compound; space group; system; theory; mean lattice thermal conductivity at 300 K by the Boltzmann equation in r2SCAN, with one element's mass changed [W/(m K)]; lattice thermal conductivity in its best direction at 300 K by the Boltzmann equation in r2SCAN, with one element's mass changed [W/(m K)]; lattice thermal conductivity in its worst direction at 300 K by the Boltzmann equation in r2SCAN, with one element's mass changed [W/(m K)]; ratio of the best direction's lattice thermal conductivity to the worst's at 300 K by the Boltzmann equation in r2SCAN, with one element's mass changed; mean lattice thermal conductivity with one isotope of each element at 300 K by the Boltzmann equation in r2SCAN, with one element's mass changed [W/(m K)]; mean width of the phonons, as a share of their frequency, at 300 K by the Boltzmann equation in r2SCAN, with one element's mass changed [%]
magnesium polonide; F-43m; temperature: 300, mass of: Mg, mass: 112.4; Boltzmann equation in r2SCAN, with Mg's mass set to 112.4; 7.59; 7.59; 7.59; 1.00; 7.76; 1.4